{"formula": "an O vacancy with added 2 H near the interface of amorphous HfO2 on amorphous SiO2", "case": "2.7 Å into the amorphous HfO2 from interface 1", "xc": "TASK", "remark": "one site in one model; the same calculation in HSE06 missed its lab check", "transition level above valence band of amorphous HfO2 (+2/0) [eV]": 3.01}
{"formula": "AlAs", "case": "nearest-neighbor Be_Al–Be_Al pair, ground-state structure at each charge state q", "xc": "DD-r²SCAN", "remark": "not checked against measurements", "relaxation volume (charge 0) [Å³]": -12.4, "slope of the formation energy with tensile biaxial strain in the (001) plane (charge 0, minimum over orientations) [meV/%]": 15, "slope of the formation energy with tensile biaxial strain in the (001) plane (charge 0, maximum over orientations) [meV/%]": 160, "slope of the formation energy with tensile strain under uniaxial stress along [110] (charge 0, minimum over orientations) [meV/%]": -22, "slope of the formation energy with tensile strain under uniaxial stress along [110] (charge 0, maximum over orientations) [meV/%]": 121}
{"formula": "alpha-quartz SiO2", "sg": "P3221", "case": "Te on O's site, charge +1, spin 1/2, about C1 symmetry, nucleus: O with 2 Si at 1.62 to 1.63 Å, 3.12 Å from the atom with the most spin", "xc": "DD-PBE0 on HSE06 geometries", "isotropic ¹⁷O hyperfine coupling a [MHz]": -23.1, "axial ¹⁷O hyperfine coupling b (A∥ = a + 2b) [MHz]": -4.59, "quadrupole coupling eQVzz/h of ¹⁷O [MHz]": -5.51, "net spin on the atom (in its Voronoi cell) [electrons]": 0.044}
{"formula": "HfO2:Nd (Pca2₁, 6.25% cation-site substitution, 1.56% of O sites vacant for charge balance)", "case": "ε = -2% (biaxial), (111) film, Hf30Nd2O63 SQS supercell, uniform P reversal, spacer and polar layers trading places", "xc": "LDA", "remark": "the same calculation in r2SCAN+rVV10 missed its lab check; real films switch at far lower fields", "intrinsic coercive field from the path's steepest slope (forward) [MV/cm]": 8.4, "intrinsic coercive field from the path's steepest slope (backward) [MV/cm]": 8.4}
{"formula": "monoclinic ZrO2(-111) with a bridging hydroxyl coverage of 4.5 OH/nm²", "case": "reaction O-Zr(C5H5)(NMe2)2* + O3 → O-Zr(C5H5)(NMe2)(NMeCH2-OOOH)* (oxidant's insertion; following O-H* + ZrCp(NMe2)3 → O-Zr(C5H5)(NMe2)2* + HNMe2; the grafted Zr is bonded to two O of the surface), periodic surface cell, 1.33 nm²", "xc": "r²SCAN+rVV10", "remark": "not checked against measurements; an electron probably moves on adsorption; the surface has already gained unpaired spins", "adsorption energy before reaction (negative if bound) [eV]": -1.43}
{"formula": "Rh(CO)4 on CO/Rh(111) at a precoverage of 6.0 CO/nm²", "case": "cell cross-section 1.01 nm^2", "xc": "rev-vdW-DF2", "remark": "a ligand is bound by another atom than usual; the layer rearranges into a higher form than its reference, and a lower one may exist", "net Bader charge on the adsorbate [e]": -0.30, "work function change on adsorption [eV]": -0.35, "highest harmonic wavenumber of the adsorbate [cm-1]": 2063}
{"formula": "Si(OSiH3)2(SiH3)-H + H2SO5 reaction in water oxidizing the Si-H bond (cluster model of silicon's native oxide)", "case": "3 extra explicit H2O, preassociated etchant at 1 mol/L, multistep oxidation", "xc": "PBE0-D3(BJ)/SMD//B3LYP-D4", "remark": "this method missed its lab check", "Gibbs energy of the reactant complex relative to the separated reactants (25 °C) [kJ/mol]": 28.1, "Gibbs energy of the first transition state relative to the separated reactants (Si-O forms and 3 H transfers, 25 °C) [kJ/mol]": 86.8, "Gibbs energy of the second transition state relative to the separated reactants (H-O forms, Si-H breaks, O-O breaks and 3 H transfers, 25 °C) [kJ/mol]": 101.6, "Gibbs energy of the product complex relative to the separated reactants (25 °C) [kJ/mol]": -440.0}
{"formula": "non-crystalline TiSi2O6", "case": "reaction Si-O + H2O → Si-OH + H-O of one molecule with one Si-O bond, in the pre-reaction complex at a representative 1.61 Å Si–O bond, attacked Si coordinated by 4 O, leaving O by 1 Si and 1 Ti at 139° to the bond", "xc": "r²SCAN+rVV10", "remark": "a learned potential made the glass; other bonds change too", "distance from the attacked Si to the leaving O [Å]": 1.61, "distance from the attacked Si to the molecule's O [Å]": 3.59, "distance from the molecule's O to the transferred H [Å]": 0.97, "distance from the leaving O to the transferred H [Å]": 3.70}
{"formula": "Cs adatom on free-standing single-layer 1H-MoS2 with a 21.8° tilt boundary of 5- and 7-fold rings containing S-S bonds", "xc": "RPBE on r²SCAN+rVV10 geometries", "remark": "not checked against measurements", "barrier to pass through the sheet from where it lands [eV]": 10.26}
{"formula": "amorphous indium gallium zinc oxide with an atomic ratio of In:Ga:Zn = 2:1:3", "case": "Zn atom (bonded to 3 O; 3.08 Å from the defect) at interstitial H (charge +1; as a hydroxyl; nearest metals Zn at 2.4 Å, Zn at 2.4 Å, In at 2.5 Å, In at 2.6 Å and In at 2.7 Å)", "xc": "r²SCAN", "remark": "such values missed their lab check; a learned potential made the glass", "quadrupole coupling C_Q of ⁶⁷Zn [MHz]": 48.1, "field-gradient asymmetry η": 0.48}
{"formula": "amorphous Ga-Zn-O with Ga:Zn = 1:5", "case": "O atom (bonded to 1 Ga and 3 Zn; 3.15 Å from the defect) at an O vacancy holding one H (charge +1; as H on metal; the missing O was bonded to 4 Zn; nearest metals Zn at 1.9 Å, Zn at 2.0 Å, Zn at 2.0 Å, Zn at 2.4 Å and Zn at 3.1 Å)", "xc": "r²SCAN", "remark": "such values missed their lab check; a learned potential made the glass", "quadrupole coupling C_Q of ¹⁷O [MHz]": -2.27, "field-gradient asymmetry η": 0.70}
{"formula": "Cu", "sg": "Fm-3m, no. 225", "case": "Ta_Cu–F_Cu defect pair, 108-site cell, d_pair = 2.01 Å, site-to-site distance 2.53 Å, 4 host neighbors in common", "xc": "r²SCAN", "remark": "this method missed its lab check on indium's pairs in Cu and Ag; the interaction reaches far, so further shells and periodic images may matter", "binding energy (positive if they attract) [eV]": 0.582}